NaTaO3 (R-3), gap: HSE06, wavelength: 589, thickness: 500 by r²SCAN with independent particles and HSE06's gap, at 589 nm => refractive index at 589 nm (for photon energies below the direct gap) 1.92, optical birefringence at λ = 589 nm (provided ħω is below the direct bandgap) 0.147
C5ErTa4 (R-3m, rhombohedral) by DFT-r2SCAN => ρ 13.43 g cm⁻³, formation energy with respect to competing phases -6 meV atom⁻¹, density of states at the Fermi energy 0.27 per eV per atom
CdCs2Pb4 (Imm2, orthorhombic) by DFT-HSE06 => theoretical E_gap 1.0 eV
BrIN2Ti2 (P2_1/m, monoclinic) by DFT-HSE06 => theoretical E_gap 0.5 eV
F2MoO3Sn (P1, triclinic) by DFT-r2SCAN => theoretical Kane energy E_P of the lowest direct interband transition 0.32 eV
antiperovskite Mn3NZn by DFT-r2SCAN => enthalpy of formation -0.4 eV per atom
Na3InCl4 (R3m) by DFT-r2SCAN => volume per atom 25 Å³/atom
NaPaN2 (R-3m) by r²SCAN+rVV10 => hole effective mass in the heaviest direction 3.72 mₑ, vertical energy spacing from the valence band edge to the next band below 0.26 eV, smallest vertical gap to the next band up among states near the conduction band edge 0.84 eV, closest approach in energy of the top valence band to the next lower band around the VBM 0.19 eV